- reaction [Zn(H2O)6]²⁺ + C7H3NO4²⁻ ⇌ [Zn(C7H3NO4)(H2O)4] + 2 H2O in aqueous solution, ligand, in any protonation state: dipicolinate: r2SCAN-D4/SMD//B3LYP-D4 with no outer waters (remark: the same calculation in ωB97M-V/SMD missed its lab check; the method's mean absolute error on like measurements is 10.1 log units) log10 of the complex formation constant at 25 °C 16.0